Crystal; Symmetry; measured; Functional; ΔEf [eV per atom]
orthorhombic manganese phosphide; Pnma; formation enthalpy -23 kcal/mol (298 K); PET-OMat-S (machine-learned potential); -0.66